Computed values

formula; symmetry; case; method; remark; result
Ga2AlN3; Imm2, orthorhombic; interstitial Ga (Ga_i); r2SCAN with HSE06 band edges; -; emission FWHM at 300 K for hole capture in charge state +1 0.61 eV
AgInW2O8; P2/c; Sr on Ag's site; r2SCAN with HSE06 band edges; further charges may be stable; emission FWHM at 300 K for hole capture in charge state 0 0.56 eV
CuAlP2Se6; R3, rhombohedral; As on the Se site (AsSe), site 9b at 0.03 0.65 0.98; r2SCAN+rVV10 with HSE06 band edges; -; emission FWHM at 300 K for hole capture in charge state -1 0.35 eV
BeZnSi2P4; I-4, tetragonal; Ni on the Zn site (NiZn); r2SCAN with HSE06 band edges; -; emission FWHM at 300 K for hole capture in charge state -1 0.21 eV
TiAs2O7 (titanium pyroarsenate); C2/c, monoclinic; Ti-on-As antisite defect (TiAs); r2SCAN with HSE06 band edges; -; emission linewidth at 300 K for electron capture by the 0 charge state 0.73 eV
Cu2SiSeS2; Imm2, orthorhombic; P on the Si site (PSi); r2SCAN with HSE06 band edges; -; emission linewidth at 300 K for electron capture by the +1 charge state 0.31 eV
Bi6HfO8(PO4)2; C2, monoclinic; interstitial Hf (Hf_i); r2SCAN with HSE06 band edges; further charges may be stable; emission FWHM at 300 K for hole capture in charge state +3 0.64 eV
BaMg2P2; P-3m1, trigonal; Cr on the Mg site (CrMg); r2SCAN+rVV10 with HSE06 band edges; -; emission linewidth at 300 K for electron capture by the +1 charge state 0.33 eV
BaZrO3 (barium zirconium oxide); I4/mcm, tetragonal; N on the O site (NO), site 4a at 0 0 0.25; r2SCAN with HSE06 band edges; -; emission linewidth at 300 K for electron capture by the 0 charge state 0.68 eV
zircon-type yttrium orthoarsenate; I41/amd, tetragonal; Y-on-As antisite defect (YAs); r2SCAN with HSE06 band edges; -; emission linewidth at 300 K for electron capture by the -1 charge state 0.64 eV
monazite-type lanthanum orthovanadate; -; O vacancy (Vac_O), site 4e at 0.39 0.22 0.12; r2SCAN with HSE06 band edges; further charges may be stable; emission FWHM at 300 K for hole capture in charge state +1 0.65 eV
orthorhombic magnesium germanium nitride; Pna21, orthorhombic; interstitial N (N_i); r2SCAN with HSE06 band edges; -; emission linewidth at 300 K for electron capture by the +1 charge state 0.76 eV